Calculated properties

m-hafnium dioxide, nearest-neighbor Ti_Hf–Sc_Hf pair, charge -1, atom: Sc with 7 O at 2.06 to 2.31 Å, part of the defect by PBEsol ΔSCF on r2SCAN geometries (remark: such values missed their lab check, which had only other elements) -> core-level Sc 2p binding-energy shift (relative to Sc on Hf's site at charge -1) 0.12 eV